Simulation summary

LAK on r²SCAN geometries predicts that an O atom (bonded to 1 In, 1 Ga and 2 Zn at 1.86 to 2.19 Å) in low-density amorphous InGaZnO$_{4}$ (4.75 g/cm³) (non-defective cell, melt-quench realization 3) (remark: such values missed their lab check; a learned potential made the glass; the sign means little, as η is near 1) has a ¹⁷O C_Q of -1.72 MHz.